Simulation summary

[PET-MAD, by classical dynamics] Sn5Te7 in C2/m, temperature: 800: mean linear thermal expansion from 300 K to 800 K in dynamics under a universal potential = 22.4 10⁻⁶/K
[PET-MAD, by classical dynamics] NiPdTe in Pnma, temperature: 800: mean linear thermal expansion from 300 K to 800 K in dynamics under a universal potential = 20.0 10⁻⁶/K
[PET-MAD, by classical dynamics] CaNi3ZnAl in P-62m, temperature: 800: mean linear thermal expansion from 300 K to 800 K in dynamics under a universal potential = 15.1 10⁻⁶/K